Q: What does DFT (r2SCAN) give for F diffusion along the Σ5(310)[001] STGB in fcc Cu (remark: this method missed its lab check)?
A: The energy difference between substitutional F and the most stable state of F there is 0.00 eV, the energy of substitutional F paired with an Cu-site vacancy, relative to the lowest-energy F state there is 0.49 eV and the interstitial fluorine energy relative to the most stable fluorine state there is 0.19 eV.

Q: What does PBEsol on rescaled r2SCAN geometries give for C trapped at a vacancy of Si in WSi2 (space group I4/mmm) (C next to 1 Si and 4 W) (remark: not checked against measurements)?
A: The interstitial C–vacancy binding energy without zero-point correction (positive = attractive) is 2.90 eV and the trapping energy of interstitial carbon at the vacancy (positive if trapping is favourable, including r2SCAN zero-point energy) is 2.96 eV.

Q: What does r2SCAN on r2SCAN+rVV10 geometries give for a Ni atom (in CHNiO2; bonded to 2 O and C, and to 2 O of the surface) of the adsorbed product of the step O-Ni(C5H5)* + HCOOH → O-Ni(O2CH)* + CpH (earlier: NiCp2 binds at O-H and loses Cp as CpH) on OH-terminated α-cristobalite SiO$_{2}$(101) bearing 4.9 single Si–OH groups per square nanometer (adsorption density 0.61 nm⁻²) (remark: the product may have lower forms; less sure, as electrons probably drifted into a level that the hole pulls down)?
A: The q$_{Bader}$(Ni) with the core hole (hole charge included) is 1.13 e, the local spin moment m$_{s}$(Ni) with the core hole present is 0.55 μ_B and the change in adsorbate Bader electron population from the ground state to the core-hole state (overestimates electron transfer) is 0.70.

Task: estimate the RPBE//r2SCAN+rVV10 result for the reaction O-H* + (O)2Zr(NEtMe)2* → (O)3Zr(NEtMe)* + HNEtMe (later ligand exchange; following O-H* + Zr(NEtMe)4 → O-Zr(NEtMe)3* + HNEtMe and then O-H* + O-Zr(NEtMe)3* → (O)2Zr(NEtMe)2* + HNEtMe; the grafted Zr is bonded to four O of the surface) on hydroxylated m-ZrO$_{2}$($\bar{1}$11) with 4.5 bridging OH per nm² (computational cell spanning 1.33 nm^2) (remark: not checked against measurements; may be largely strain; the initial surface has a lower form).
Answer: E(separated products) − E(initial state) 0.34 eV and reaction energy excluding product desorption -0.37 eV

Task: estimate the DFT (r2SCAN) result for an isolated [110] nanowire with a diameter of 0.64 nm, made of Mo$_{3}$Si (space group Pm$\bar{3}$n) (15 atoms per unit cell, composition Mo$_{11}$Si$_{4}$) (remark: magnetic here, unlike the bulk, perhaps spuriously; functionals differ widely on its moments; its moments gain little, and may vanish with more k-points).
Answer: maximum magnetic moment per atomic site 0.22 μ_B, algebraically smallest magnetic moment on any atom (largest moment defined as positive) -0.13 μ_B and net magnetic moment per 15-atom cell (sum of atomic moments) 0.17 μ_B

Task: estimate the rev-vdW-DF2 result for TaCl5 adsorbed on Si-terminated TaSi2(10-12) precovered with 7.9 Cl per nm² (1.53 nm² cell) (remark: the surface itself rearranges; the layer rearranges into a lower form than its reference; may include a further rebuilding of the surface).
Answer: net atoms-in-molecules (AIM) charge of the adsorbate 0.00 e, Δφ on adsorption -0.04 eV and top harmonic vibrational frequency of the adsorbed species 398 1/cm

Q: What does binary-encounter-Bethe (BEB) theory on G0W0 levels//ωB97X-D3(BJ) give for gaseous NiCp (name: (cyclopentadienyl)nickel) (remark: not checked against measurements)?
A: The maximum total ionisation cross section by electron impact is 16.6 Å² and the electron energy at the ionization cross section maximum is 84 eV.

Task: estimate the hybrid DFT (HSE06) result for a Si vacancy containing 4 H atoms close to the interface between HfO$_{2}$ and the underlying Si(001) (in the silicon, 3.1 Å away from interface 1 with HfO$_{2}$, top (001) face) (remark: one site in one model; includes a wider rearrangement of the stack; its rebonding leaves an atom further out short of a bond; its depth differs with its charge; not checked against measurements).
Answer: E$_{bind}$(4 H) referenced to free atoms, positive for binding, q = +2 for both initial and final states 10.78 eV and binding energy vs. 4 free H atoms (bound if > 0), Fermi energy at the valence-band maximum of Si 10.78 eV

Q: What does r2SCAN+rVV10 give for a single Ru adatom on Ru(0001) with a quarter monolayer of Cl (remark: the slab's magnetism may be an artefact; the added element's arrangement is assumed)?
A: The adatom–Ru bond length (shortest) at the lowest-barrier diffusion transition state is 2.33 Å, the height h at the TS of the most favorable hop, above the top atom of the clean surface is -0.04 Å, the net Bader charge at the saddle point of the lowest-energy hopping path is 0.25 e and the absolute Hirshfeld spin moment of the adatom at the saddle point of the easiest hop is 1.87 μ_B.

Q: What does transition-state theory on PBEsol give for a single Bi adatom on Rh(111) (remark: the same calculation in r2SCAN+rVV10 missed its lab check on barriers; only a scale, as the barrier is under 3 kT)?
A: The per-path rate constant for hopping in the lowest-barrier direction at 400 °C is 7.4e+10 s⁻¹.

Task: estimate the HSE06 on r2SCAN geometries result for an O atom (bonded to 1 Ga and 3 Zn; 3.20 Å from the defect) at an O vacancy (charge +2; the missing O was bonded to 3 Ga; nearest metals Ga at 1.8 Å, Ga at 1.8 Å, Ga at 2.3 Å, Zn at 3.3 Å and Zn at 3.4 Å) in amorphous ternary oxide containing gallium and zinc in a mole ratio of 1 to 1 (remark: such values missed their lab check; a learned potential made the glass; includes a lasting rearrangement of the glass).
Answer: ¹⁷O quadrupolar coupling constant C_Q -2.48 MHz

Q: What does rev-vdW-DF2 give for the reaction Si2Cl6* → 2 SiCl3* on Si-terminated PtSi(011) (axes b < a < c) precovered with 17.7 Pt per nm² (1.58 nm² cell) (remark: this method missed its lab check on clean surfaces' barriers; a lower path, on which other bonds change too, may exist; only an estimate, as no saddle converged; it binds differently on the clean surface; the clean surface's value is doubtful)?
A: The coverage-induced shift of the transition-state energy from its clean-surface value, both relative to the gas phase is -0.16 eV.

Q: What does DFT (r2SCAN) give for interstitial H near the interface of amorphous SiO2 on β-Ga2O3(010) (0.0 Å into the β-Ga2O3 from interface 2, bonded to 1 O at charge +1, bonded to 1 Ga at charge -1) (remark: one site in one model; one charge is only metastable; the H stays a proton, with its electrons on the stack's own atoms; the same calculation in HSE06 missed its lab check)?
A: The defect transition energy (+1/0) measured upward from the top of the β-Ga$_{2}$O$_{3}$ valence band is 3.43 eV and the defect transition energy (0/-1) measured upward from the top of the β-Ga$_{2}$O$_{3}$ valence band is 3.33 eV.

Q: What does DFT (r2SCAN) give for hydrogen-doped In$_{2}$O$_{3}$ (Ia-3) containing 4.8×10²⁰ cm⁻³ of substitutional H_O (1.04% of that sublattice) (periodic dopants in charge state q = 0, undoped lattice parameters from r2SCAN, w/o SOC) (remark: not checked against measurements)?
A: The rigid-band E$_{F}$ − E$_{CBM}$ of the pure host at equal electron concentration is 0.845 eV and the Fermi-level DOS of the undoped crystal in the rigid-band approximation (RBA) at the same electron density n is 1.1e+21 per eV per cm³.

Q: What does DFT (LDA) give for polar orthorhombic (Pca21) ZrO$_{2}$ with Se on 6.25% of the anion sites (stress-free Zr$_{32}$O$_{60}$Se$_{4}$ supercell, uniform polarization switching through the Pbcm phase, oxygen passing through the cation planes) (remark: not checked against measurements)?
A: The ferroelectric switching barrier is 69.4 meV per formula unit, the energy of the switched state relative to the initial state, with the dopant sites unchanged is -0.4 meV per formula unit and the ferroelectric polarization P$_{s}$ along c, half of the total reversal 2P_s is 54.9 μC/cm2.

Q: What does r2SCAN on HSE06 geometries give for the Si$_{Ga}$-Mn$_{Ga}$ associate in alpha-GaN (charge 0, spin 5/2, about Cs symmetry, nucleus: Si with 4 N at 1.74 to 1.79 Å, part of the defect, 3.18 Å from the atom with the most spin)?
A: The site spin magnetisation (Voronoi-cell integration) is 0.009 electrons.

Task: estimate the DFT-PBEsol result for Ru replacing Cu at the (112)[1$\bar{1}$0] STGB in θ-CuAl$_{2}$ (area per solute atom of 0.83 nm²) (remark: not checked against measurements; the fracture surfaces are metastable).
Answer: Rice-Wang change in work of separation per solute atom, solute at its most stable site on either fracture surface (negative if embrittling) 0.63 eV

Task: estimate the HSE06 at r2SCAN's lattice result for the Ta$_{Hf}$-C$_{O}$ associate in HfZrO$_{4}$ (space group Pc) (C1-symmetry defect of charge +3 at a 3-fold coordinated oxygen site, polar orthorhombic structure with alternating (001) layers of hafnium and zirconium).
Answer: average distance between the defect C atom and 2 neighboring O atoms 1.476 Å

Q: What does PBE0-D3(BJ)//ωB97X-D3(BJ) give for the gas-phase reaction Ru(chd)(CO)2 + HOSiH2OSiH2OH → RuH(OSiH2OSiH2OH)(chd)(CO)2 (second reactant: a molecular model of a pair of neighbouring silanols; surface modeled: silica; chd: 1,3-cyclohexadiene) (remark: not checked against measurements; the new group bends back onto the metal, which a surface may not allow)?
A: The enthalpy change from reactants to products at 298 K is -55.5 kJ mol⁻¹.

Task: estimate the ωB97M-V/C-PCM//B3LYP-D4 result for the aqueous cleavage of the Si-N bond of SiH(OH)2-NHSiH3 (a cluster model of silicon nitride) by HF with HCl (3 further explicit waters, etchant at 1 mol/L, its parts already together, associative path) (remark: this method missed its lab check; ωB97M-V's Si-N barriers are far below those from measured etch rates).
Answer: activation free energy at 25 °C (largest rise from the reactants or any earlier minimum) 18.3 kJ mol⁻¹ and log10 of the Eyring rate constant per bond (s⁻¹) at 25 °C and 1 M preassociated etchant 9.6

Q: What does ωB97M-V/SMD//B3LYP-D4 give for aqueous-phase rupture of the Ta–O linkage in TaO(OH)$_{2}$-OTaO(OH)$_{2}$, a cluster mimicking Ta$_{2}$O$_{5}$, by HF$_{2}$⁻ in the presence of NH$_{4}$⁺ (route starting with metal binding of the new group, in 1 M pre-associated etchant with 3 extra explicit solvent waters) (remark: this method missed its lab check; the vibrations don't confirm a saddle; includes the metal's uptake of water; the metal may hold too few waters; forms with a further bridge, which can be much lower, were left out)?
A: The G(TS2) − ΣG(isolated reactants) for the Ta–F bond-forming step at 25 °C is -102.8 kJ mol⁻¹.

Q: What does DFT (r2SCAN) give for manganese on Al sites in the RuAl(110) / Si-terminated 3C-SiC(111) coincidence interface (Γ = 1/1.64 atoms/nm², 13:20 interface supercell, twisted by 16.1°, SiC lattice strained 0.8% and -1.3%) (remark: not checked against measurements; an idealized interface, with no sites tried inside the SiC)?
A: The ΔE$_{FS}$ of a substitutional solute, bulk RuAl site to RuAl fracture surface (negative if bound) is -0.08 eV.

Q: What does harmonic transition-state theory on r2SCAN+rVV10//rev-vdW-DF2 give for the reaction Mo(N(CH3)2)4* → Mo(N(CH3)2)3* + N(CH3)2* on Si-terminated tetragonal MoSi2(112) precovered with 4.8 I per nm² (periodic surface cell of 1.65 square nanometres) (remark: the same calculation in rev-vdW-DF2 missed its lab check on clean surfaces' barriers; the surface itself rearranges; the layer rearranges into a higher form than its reference, and a lower one may exist; any barrier to entering the layer is left out; only an estimate, as no saddle converged; may be too fast, as any rise to the separated fragments isn't counted)?
A: The decadic logarithm of the reactive sticking coefficient at 300 °C in the absence of blocking by the layer is -4.6.

Q: What does RPBE//r2SCAN+rVV10 give for the etch step (*C)3Si• + Cl2(g) → (*C)3SiCl + Cl(g) (the dangling bond taking Cl from Cl2) on (0001) face of 4H-SiC with one hydrogen atom bonded to every surface silicon atom (lateral cell size: 0.98 nm²) (remark: r2SCAN+rVV10 missed its lab check on barriers; no saddle was found; on the hexagonally stacked one of this polytype's two terraces; semilocal DFT tends to lower or remove radicals' barriers)?
A: The overall barrier height (greatest energy of any state above any preceding one, desorption steps included) is 0.11 eV.